{"compound": "orthorhombic Co2SnPb3", "space_group": "Fmm2, no. 42", "method": "HSE06", "formation energy [eV/atom]": 0.45}
{"compound": "tetragonal Pb3GeSe4", "space_group": "P4/mmm, no. 123", "method": "HSE06", "formation energy [eV/atom]": -0.45}
{"compound": "tetragonal Pb2BiNbO6", "space_group": "P4/mmm, no. 123", "method": "PBEsol", "formation energy [eV/atom]": -1.53}
{"compound": "tetragonal KRbRuS2Cl4", "space_group": "I-4m2, no. 119", "method": "LDA", "remark": "doubtful: it includes the strain energy of another functional's geometry", "formation energy [eV/atom]": -1.03}
{"compound": "monoclinic Rb2Te5", "space_group": "C2/m, no. 12", "method": "LDA", "formation energy [eV/atom]": -0.54}
{"compound": "trigonal ordered Ta0.5Nb0.5MoC", "space_group": "P3m1, no. 156", "method": "r2SCAN-L", "remark": "doubtful: it includes the strain energy of another functional's geometry", "formation energy [eV/atom]": -0.39}
{"compound": "HgMg3STe3", "space_group": "Amm2", "method": "vdW-DF2", "formation energy [eV/atom]": -0.85}
{"compound": "orthorhombic NbNi5", "space_group": "Cmmm, no. 65", "method": "r2SCAN", "formation energy [eV/atom]": -0.15}
{"compound": "monoclinic Ag2ZnSnSTe3", "space_group": "Cm, no. 8", "method": "HSE06", "remark": "doubtful: it includes the strain energy of another functional's geometry", "formation energy [eV/atom]": -0.34}
{"compound": "orthorhombic Mg2ZnSSe2", "space_group": "Imm2, no. 44", "method": "LDA", "remark": "doubtful: it includes the strain energy of another functional's geometry", "formation energy [eV/atom]": -1.10}
{"compound": "rhombohedral ordered ZnS0.2Te0.8", "space_group": "R3m, no. 160", "method": "MS1", "remark": "doubtful: it includes the strain energy of another functional's geometry", "formation energy [eV/atom]": -0.47}
{"compound": "tetragonal KCuC2", "space_group": "P4/mmm, no. 123", "method": "SG4", "formation energy [eV/atom]": 0.42}
{"compound": "orthorhombic FeCoB", "space_group": "Ima2, no. 46", "method": "PBEsol", "formation energy [eV/atom]": -0.35}
{"compound": "trigonal In3AlN3Sb", "space_group": "P3m1, no. 156", "method": "HSE06", "formation energy [eV/atom]": 0.07}
{"compound": "cubic SrLa2O4", "space_group": "Fd-3m, no. 227", "method": "r2SCAN+rVV10", "formation energy [eV/atom]": -3.44}
{"compound": "orthorhombic MnFe2Ge3", "space_group": "Cmmm, no. 65", "method": "PET-OMat-S (machine-learned potential)", "formation energy [eV/atom]": -0.17}
{"compound": "triclinic ordered AgAuBr1.5Cl2.5", "space_group": "P1, no. 1", "method": "HSE06+D3(BJ)", "formation energy [eV/atom]": -0.44}
{"compound": "orthorhombic Sn3Si2C3", "space_group": "Fmm2, no. 42", "method": "PET-MAD-S 1.6 (machine-learned potential)", "formation energy [eV/atom]": 0.61}
{"compound": "SnGe4Si7", "space_group": "P3m1", "method": "r2SCAN", "formation energy [eV/atom]": 0.06}
{"compound": "ZnCd3S2Te2", "space_group": "Fmm2", "method": "r2SCAN", "formation energy [eV/atom]": -0.67}
{"compound": "trigonal HfNbPtSe6", "space_group": "P3m1, no. 156", "method": "rVV10", "formation energy [eV/atom]": -0.78}
{"compound": "Sn7S2Se2Te3", "space_group": "C2/m", "method": "LDA", "formation energy [eV/atom]": -0.39}
{"compound": "orthorhombic SrInAgSe3", "space_group": "Cmcm, no. 63", "method": "PBEsol", "formation energy [eV/atom]": -0.85}
{"compound": "monoclinic VBiO4", "space_group": "C2/c, no. 15", "method": "PBEsol", "formation energy [eV/atom]": -2.02}